At the evGW0@r2SCAN level, rhombohedral ordered Hf0.75Zr0.25SeH2 (space group R3m) shows a computed band-gap energy of 1.41 eV.
At the r2SCAN+SOC level, tetragonal intermetallic AuCu4Mg4 (space group I4/mmm) shows a computed band-gap energy of 0.00 eV.
According to DFT-PBEsol, the (100) surface of Ag4In5 (space group C2/m) (5.0 Å film) has a computed band-gap energy of 0.00 eV.
According to HISS, the (11-20) surface of Hf3ZrC2N2 (space group R3m) (6.5 Å film) has a computed band-gap energy of 0.00 eV.